First-principles data

ωB97X-D3(BJ) predicts that gaseous Cl2O (name: dichlorine monoxide) has a centre-to-ligand O–Cl distance of 1.681 Å and a Cl–O–Cl interatomic angle of 112 deg.